DFT results

Compound & System & Theory & Remark & Ti 2p3/2 core-level binding energy (CLBE, from the surface's pre-adsorption vacuum level, aligned to one measured peak) [eV] \\
\hline
hydroxylated (001) surface of anatase TiO$_{2}$ with 4.7 terminal OH groups per nm² & surface Ti atom (bonded to 5 O, and to Cl of the adsorbate; 1.5 Å below the adsorbate-free surface's top heavy atom) beside the adsorbed product of the step O-H* + TiCl4 → O-TiCl3* + HCl, θ = 0.78 nm⁻² & HSE06 ΔSCF on r²SCAN+rVV10 geometries & its lab check passed, but had no case like this; the real surface's full reconstruction is left out; its calibration, in a metal, may not carry over; the product may have lower forms; less sure, as electrons probably drifted into a level that the hole pulls down; less sure for a transition metal in a compound & 463.84 \\